{"compound": "cubic In2O3", "system": "Na at the In position, charge state -2, S6 symmetry", "method": "r2SCAN", "interatomic distance d_Na–O from the defect Na, averaged over 6 adjacent O atoms [Å]": 2.333, "total spin moment m_spin [Bohr magnetons]": 0}